DFT results

Crystal & Symmetry & Functional & Remark & Mixing energy relative to TiC and HfC in the P63/mmc structure [meV per atom] \\
\hline
monoclinic ordered Hf$_{0.625}$Ti$_{0.375}$C & C2/m & MS-PBEl & doubtful: it includes the strain energy of another functional's geometry & 32.78 \\